Computed values

Crystal, Symmetry, Case, Theory, Result
Ba2CN2F2, P-3m1, -, PET-MAD-S 1.6 (machine-learned potential), frequency of the lowest Γ-point optical mode (negative values denote imaginary frequencies) 51.90 cm^-1
trigonal AlGa₇S₈, "P3m1, trigonal", uniaxial strain ∥ [11-20]: -1%, HSE06+D3(BJ), average volume per atom 20.7 Å3/atom
CdPSe3, R-3, -, HSE06+D3(BJ), enthalpy of formation -0.40 eV atom⁻¹
cubic AlCo, "P2₁3, cubic", -, HSE06, frequency of the lowest Γ-point optical mode (negative values denote imaginary frequencies) 198.9 cm^-1
rhombohedral RhV₃Hf₂, "R-3m, rhombohedral", -, OFR2, enthalpy of formation -0.37 eV atom⁻¹
tetragonal Al₄Ga₂PdY, "P4/mmm, tetragonal", -, MACE-MPA-0 (machine-learned potential), Hill-averaged shear modulus G_H 41.26 GPa; Young's modulus (Voigt–Reuss–Hill average) 107.7 GPa; C11 137.0 GPa; C12 61.52 GPa; C13 74.35 GPa; C33 137.2 GPa
BaIrNiGa, R3m, -, r²SCAN+rVV10, "near-Fermi-level density of states (DOS, window half-width ≈ 0.2 eV) 0.709 states/eV per atom; Fermi-surface average of v_F 2.404 10⁵ m/s; orientationally averaged unscreened plasma frequency 2.035 eV; ω_p (basal plane) 2.373 eV; Drude plasma frequency for light polarized along c 1.079 eV; (ρλ)_avg over directions 36.61 10⁻¹⁶ Ω m²"
LiAg2AlF6, Fm-3m, -, PET-MAD-S 1.6 (machine-learned potential), frequency of the lowest Γ-point optical mode (negative values denote imaginary frequencies) -71.10 cm^-1
InGa, P-6m2, -, GGA-PBEsol, Debye temperature derived from elastic moduli 73.26 K
trigonal LiCsGeF₆, "P312, trigonal", -3% isotropic strain within the (0001) plane, SevenNet-l3i5 (machine-learned potential), frequency of the lowest Γ-point optical mode (negative values denote imaginary frequencies) 52.48 cm^-1
half-Heusler FeTaSb, -, +2.4% isotropic strain within the (111) plane, r²SCAN, calculated E_g^dir 1.654 eV
rhombohedral Nb₂Ca₃O₈, "R-3m, rhombohedral", -, evGW0@r²SCAN, calculated E_g^dir 6.108 eV
rhombohedral GaAlSrB₂O₇, "R3, rhombohedral", +1.5% isotropic strain within the (0001) plane, r²SCAN, average volume per atom 14.5 Å3/atom
hexagonal Rh₅Ta, "P-62m, hexagonal", -, r²SCAN, ρλ along the c-axis 5.790 10⁻¹⁶ Ω m²
trigonal AlIn₅As₂Sb₄, "P3m1, trigonal", +1% isotropic strain within the (0001) plane, MACE-MPA-0 (machine-learned potential), average volume per atom 33.2 Å3/atom
tetragonal Al₂GaIn₂P₅, "I-4m2, tetragonal", +1.5% [110]/[001] shear strain, r²SCAN, static ε_r 11.1